[HSE06] oxygen interstitial near the heterointerface of an amorphous Al2O3 film on amorphous SiO2, 5.5 Å into the amorphous Al2O3 from interface 2, bonded to 1 O at charge +2, bonded to 2 Al at charge -2 (remark: one site in one model; includes a wider rearrangement of the stack; not converged with the cell's size; this method missed its lab check; includes rebonding): Franck–Condon (vertical) transition level from charge +1 to 0, above E_v of a-Al2O3 = 3.48 eV, structural relaxation energy after vertical charging, q = +1 to q = 0 = 1.87 eV, Franck–Condon (vertical) transition level from charge 0 to +1, above E_v of a-Al2O3 = -0.06 eV, structural relaxation energy after vertical charging, q = 0 to q = +1 = 1.68 eV, configuration coordinate displacement ΔQ for the +1/0 transition = 5.7 amu^½ Å